DFT results

crystal, symmetry, functional, result
LaMg2Pt4Al, R-3m, r²SCAN, "electrons per atom (filled shells, Al 3p) 2.3; band centre from the Fermi level (filled shells, Al 3p) -4.74 eV"
orthorhombic Zn2Ba3Ge3, Cmcm, r²SCAN, "electrons per atom (filled shells, Ge 4p) 3.9; band centre from the Fermi level (filled shells, Ge 4p) -2.14 eV"
hexagonal NiSrSb, P-6m2, r2SCAN+rVV10, "electrons per atom (filled shells, Ni 3d) 9.0; band centre from the Fermi level (filled shells, Ni 3d) -1.26 eV; electrons per atom (filled shells, Sb 5s) 1.7; band centre from the Fermi level (filled shells, Sb 5s) -9.43 eV; electrons per atom (filled shells, Sb 5p) 4.3; band centre from the Fermi level (filled shells, Sb 5p) -2.64 eV"
ScTiCoIr, F-43m, r²SCAN, "electrons per atom (filled shells, Sc 3d) 2.0; band centre from the Fermi level (filled shells, Sc 3d) -2.78 eV; electrons per atom (filled shells, Ti 3d) 2.8; band centre from the Fermi level (filled shells, Ti 3d) -2.47 eV; electrons per atom (filled shells, Co 3d) 7.8; band centre from the Fermi level (filled shells, Co 3d) -2.31 eV"
tetragonal MnTl2Cl2F2, I4/mmm, r2SCAN+U+rVV10, "electrons per atom (filled shells, Tl 6s) 1.9; band centre from the valence band top (filled shells, Tl 6s) -3.04 eV; electrons per atom (filled shells, Tl 6p) 0.6; band centre from the valence band top (filled shells, Tl 6p) -3.21 eV; electrons per atom (filled shells, Mn 3d) 5.1; band centre from the valence band top (filled shells, Mn 3d) -2.44 eV"
monoclinic C9H4N2O4Pb, P21/c, r2SCAN+rVV10, "electrons per atom (filled shells, Pb 6s) 1.9; band centre from the valence band top (filled shells, Pb 6s) -5.38 eV; electrons per atom (filled shells, Pb 6p) 0.9; band centre from the valence band top (filled shells, Pb 6p) -4.19 eV; electrons per atom (filled shells, C 2p) 2.5; band centre from the valence band top (filled shells, C 2p) -5.33 eV"
hexagonal NiTi6Sb2, P-62m, r²SCAN, "electrons per atom (filled shells, Sb 5p) 3.8; band centre from the Fermi level (filled shells, Sb 5p) -3.90 eV"
tetragonal Sn2Sc2Ba2O, I4/mmm, r²SCAN, "electrons per atom (filled shells, Ba 5p) 6.0; band centre from the Fermi level (filled shells, Ba 5p) -14.13 eV; electrons per atom (filled shells, Sc 3d) 1.6; band centre from the Fermi level (filled shells, Sc 3d) -2.57 eV; electrons per atom (filled shells, Sn 5s) 1.6; band centre from the Fermi level (filled shells, Sn 5s) -7.26 eV"
rhombohedral Mn2Pr3Sb3O14, R-3m, r2SCAN+U, "electrons per atom (filled shells, Sb 5p) 1.1; band centre from the valence band top (filled shells, Sb 5p) -6.11 eV; electrons per atom (filled shells, O 2p) 5.0; band centre from the valence band top (filled shells, O 2p) -3.72 eV"
triclinic ordered Ba0.25Sr0.75BiO3, P1, r²SCAN, "electrons per atom (filled shells, O 2p) 5.1; band centre from the valence band top (filled shells, O 2p) -2.71 eV"
Tl3MgIn3Br8, R-3m, r2SCAN+rVV10, "electrons per atom (filled shells, Tl 6s) 2.0; band centre from the valence band top (filled shells, Tl 6s) -4.28 eV; electrons per atom (filled shells, Tl 6p) 0.8; electrons per atom (filled shells, In 5s) 1.9; band centre from the valence band top (filled shells, In 5s) -2.51 eV; electrons per atom (filled shells, In 5p) 0.8"
C4H8N2O2, Pbca, r2SCAN+rVV10, "electrons per atom (filled shells, C 2p) 2.6; band centre from the valence band top (filled shells, C 2p) -5.54 eV; electrons per atom (filled shells, H 1s) 0.7; band centre from the valence band top (filled shells, H 1s) -5.98 eV; electrons per atom (filled shells, O 2p) 4.7; band centre from the valence band top (filled shells, O 2p) -3.00 eV"
tetragonal PdNb2Zr2, I4/mmm, r²SCAN, "electrons per atom (filled shells, Zr 4d) 3.0; band centre from the Fermi level (filled shells, Zr 4d) -1.87 eV; electrons per atom (filled shells, Nb 4d) 4.3; band centre from the Fermi level (filled shells, Nb 4d) -1.57 eV; electrons per atom (filled shells, Pd 4d) 9.2; band centre from the Fermi level (filled shells, Pd 4d) -3.82 eV"
trigonal AlZn2Ni3, P-3m1, r²SCAN, "electrons per atom (filled shells, Ni 3d) 9.0; band centre from the Fermi level (filled shells, Ni 3d) -2.03 eV; electrons per atom (filled shells, Zn 3d) 10; band centre from the Fermi level (filled shells, Zn 3d) -7.54 eV; electrons per atom (filled shells, Al 3p) 2.9; band centre from the Fermi level (filled shells, Al 3p) -4.28 eV"
triclinic C8H12FN7O3, P-1, r2SCAN+rVV10, "electrons per atom (filled shells, C 2p) 2.2; band centre from the valence band top (filled shells, C 2p) -6.18 eV; electrons per atom (filled shells, H 1s) 0.5; band centre from the valence band top (filled shells, H 1s) -7.57 eV; electrons per atom (filled shells, O 2p) 4.8; band centre from the valence band top (filled shells, O 2p) -3.72 eV"
ScCoPdZn, F-43m, r²SCAN, "electrons per atom (filled shells, Sc 3d) 2.0; band centre from the Fermi level (filled shells, Sc 3d) -2.20 eV; electrons per atom (filled shells, Co 3d) 7.9; band centre from the Fermi level (filled shells, Co 3d) -1.67 eV; electrons per atom (filled shells, Pd 4d) 9.3; band centre from the Fermi level (filled shells, Pd 4d) -3.56 eV"
monoclinic SnSb4Te7, P21/m, r2SCAN+rVV10, "electrons per atom (filled shells, Sn 5s) 1.9; band centre from the valence band top (filled shells, Sn 5s) -6.20 eV; electrons per atom (filled shells, Sn 5p) 2.0; electrons per atom (filled shells, Sb 5s) 1.9; band centre from the valence band top (filled shells, Sb 5s) -9.07 eV; electrons per atom (filled shells, Sb 5p) 2.8"
PtSnF6, C2/m, r2SCAN+rVV10, "electrons per atom (filled shells, Pt 5d) 8.3; band centre from the valence band top (filled shells, Pt 5d) -1.03 eV; electrons per atom (filled shells, Sn 5s) 0.5; band centre from the valence band top (filled shells, Sn 5s) -8.36 eV; electrons per atom (filled shells, Sn 5p) 0.7; band centre from the valence band top (filled shells, Sn 5p) -6.04 eV"
triclinic C18H28N2Si2, P-1, r2SCAN+rVV10, "electrons per atom (filled shells, C 2p) 3.1; band centre from the valence band top (filled shells, C 2p) -4.53 eV"
K2BaCu(NO2)6, Fmmm, r2SCAN+U, "electrons per atom (filled shells, N 2p) 2.5; band centre from the valence band top (filled shells, N 2p) -7.61 eV; electrons per atom (filled shells, O 2p) 4.4; band centre from the valence band top (filled shells, O 2p) -4.62 eV"
rhombohedral ordered BaSe0.5S0.5, R-3m, r2SCAN+rVV10, "electrons per atom (filled shells, Ba 5p) 6.0; band centre from the valence band top (filled shells, Ba 5p) -11.77 eV; electrons per atom (filled shells, Se 4p) 5.5; band centre from the valence band top (filled shells, Se 4p) -0.71 eV; electrons per atom (filled shells, S 3p) 5.5; band centre from the valence band top (filled shells, S 3p) -0.96 eV"
monoclinic SnRbPO4, P21/m, r²SCAN, "electrons per atom (filled shells, Rb 4p) 6.0; band centre from the valence band top (filled shells, Rb 4p) -9.15 eV; electrons per atom (filled shells, Sn 5s) 1.6; band centre from the valence band top (filled shells, Sn 5s) -3.49 eV; electrons per atom (filled shells, Sn 5p) 1.2; band centre from the valence band top (filled shells, Sn 5p) -2.75 eV"
orthorhombic CdCuRbS2, Cmme, r2SCAN+rVV10, "electrons per atom (filled shells, Rb 4p) 6.0; band centre from the valence band top (filled shells, Rb 4p) -10.85 eV; electrons per atom (filled shells, Cu 3d) 9.7; band centre from the valence band top (filled shells, Cu 3d) -1.47 eV; electrons per atom (filled shells, Cd 4d) 10; band centre from the valence band top (filled shells, Cd 4d) -8.15 eV"
TiTa5Ir2, P-4m2, r²SCAN, "electrons per atom (filled shells, Ti 3d) 2.9; band centre from the Fermi level (filled shells, Ti 3d) -1.68 eV; electrons per atom (filled shells, Ta 5d) 4.0; band centre from the Fermi level (filled shells, Ta 5d) -2.40 eV; electrons per atom (filled shells, Ir 5d) 7.8; band centre from the Fermi level (filled shells, Ir 5d) -3.54 eV"
tetragonal Bi2ZnLa, P4/nmm, r2SCAN+rVV10, "electrons per atom (filled shells, La 5d) 2.2; electrons per atom (filled shells, La 4f) 0.2; band centre from the Fermi level (filled shells, La 4f) -1.57 eV; electrons per atom (filled shells, Zn 3d) 10; band centre from the Fermi level (filled shells, Zn 3d) -8.19 eV; electrons per atom (filled shells, Bi 6s) 1.7"
Nb3GaSi, Cmmm, r²SCAN, "electrons per atom (filled shells, Nb 4d) 4.3; band centre from the Fermi level (filled shells, Nb 4d) -2.41 eV; electrons per atom (filled shells, Ga 4s) 1.0; band centre from the Fermi level (filled shells, Ga 4s) -7.43 eV; electrons per atom (filled shells, Ga 4p) 2.3; band centre from the Fermi level (filled shells, Ga 4p) -3.16 eV"
rhombohedral In3Au6Cu, R-3, r²SCAN, "electrons per atom (filled shells, In 5p) 2.3; band centre from the Fermi level (filled shells, In 5p) -3.92 eV"
beta-Li3N, P63/mmc, r²SCAN, "electrons per atom (filled shells, N 2p) 4.9; band centre from the valence band top (filled shells, N 2p) -1.48 eV"
rhombohedral Ag7Pd2Ba3, R-3m, r²SCAN, "electrons per atom (filled shells, Ba 5p) 6.0; band centre from the Fermi level (filled shells, Ba 5p) -14.13 eV; electrons per atom (filled shells, Pd 4d) 9.6; band centre from the Fermi level (filled shells, Pd 4d) -2.18 eV; electrons per atom (filled shells, Ag 4d) 9.9; band centre from the Fermi level (filled shells, Ag 4d) -4.91 eV"
monoclinic Pd6SbAs2, C2/m, r²SCAN, "electrons per atom (filled shells, As 4s) 1.7; band centre from the Fermi level (filled shells, As 4s) -11.27 eV; electrons per atom (filled shells, As 4p) 3.3; band centre from the Fermi level (filled shells, As 4p) -4.43 eV"
triclinic TiICl2, P-1, r2SCAN+U+rVV10, "electrons per atom (filled shells, Ti 3d) 2.5; band centre from the valence band top (filled shells, Ti 3d) -2.18 eV; electrons per atom (filled shells, I 5p) 5.3; band centre from the valence band top (filled shells, I 5p) -1.65 eV; electrons per atom (filled shells, Cl 3p) 5.4; band centre from the valence band top (filled shells, Cl 3p) -3.42 eV"
rhombohedral LaSr2N2, R-3m, r2SCAN+rVV10, "electrons per atom (filled shells, La 5d) 1.4; band centre from the Fermi level (filled shells, La 5d) -2.14 eV; electrons per atom (filled shells, La 4f) 0.2; band centre from the Fermi level (filled shells, La 4f) -1.62 eV; electrons per atom (filled shells, N 2p) 4.4; band centre from the Fermi level (filled shells, N 2p) -1.77 eV"